{"formula": "diamond-cubic Ge", "sg": "Fd-3m", "case": "vacancy of Ge next to interstitial H, at the measured lattice, charge -2, spin 1/2, about Cs symmetry", "xc": "r2SCAN on HSE06 geometries", "remark": "probably depends on the cell's size; sensitive to the k-mesh", "sum of Ge atomic spin populations [electrons]": 0.98, "sum of H atomic spin populations [electrons]": 0.02}
{"formula": "tetragonal GeO2", "case": "Zn at the Ge position, defect charge 0, total spin 1, approximate point group Cs", "xc": "PBEsol on HSE06 geometries", "remark": "another electronic state than HSE06's", "sum of Ge atomic spin populations [electrons]": -0.04, "sum of O atomic spin populations [electrons]": 1.89, "sum of Zn atomic spin populations [electrons]": 0.16}
{"formula": "zinc blende Si0.5Ge0.5", "case": "O interstitial paired with P at the Ge position, spin-1/2 center in the ordered alloy, 0 charge state, symmetry close to Cs", "xc": "HSE", "remark": "this charge is never the stable one; probably depends on the cell's size; sensitive to the k-mesh", "sum of Ge atomic spin populations [electrons]": 0.28, "sum of O atomic spin populations [electrons]": 0.03, "sum of P atomic spin populations [electrons]": 0.12, "sum of Si atomic spin populations [electrons]": 0.57}